NbSn2S3Te2Se (Cm, no. 8) | r²SCAN+D3(BJ) | average nearest-neighbor distance at the 6-coordinate Sn site: 2.840 Å
In2MnSn2S6 (C2/m) | DFT-PBEsol | average nearest-neighbor distance at the 6-coordinate Sn site: 2.800 Å
Sn10SSeTe8 (C2/m, no. 12) | DFT-PBEsol | average nearest-neighbor distance at the 6-coordinate Sn site: 3.100 Å
Sn7S5Se2 (C2/m) | DFT-PBEsol | average nearest-neighbor distance at the 6-coordinate Sn site: 2.902 Å